We ran rev-vdW-DF2 on the band of the symmetric B-H stretch of BH2 bonded to Ge and Si (one mode per cell) at the reacting site after the step BH3(g) + H* → BH2* + H2(g) (at a surface Ge atom next to Si) on Si(001)-(2×1):H surface (2.4 nm² cell) (remark: the product may have lower forms) and found that its mean internuclear distance r of the bonds taking part in the stretch is 1.203 angstrom. We ran r²SCAN+rVV10 on the band of the Si-O stretch of OH bonded to Si (mixed with the motion of the slab's own bonds; the higher in wavenumber of 2 such; one mode per cell) at the reacting site after the step O-H* + SiMe2(NMe2)2 → O-SiMe2(NMe2)* + HNMe2 on α-cristobalite SiO2(101) with a single-silanol density of 4.9 nm⁻² (1.6 nm² cell) (remark: the product may have lower forms) and found that its mean internuclear distance r of the bonds taking part in the stretch is 1.616 angstrom, its Cartesian harmonic force constant k coupling the two atoms along their bond is 26.7 eV/Å² and its proportion of the band due to the named motion is 72 %.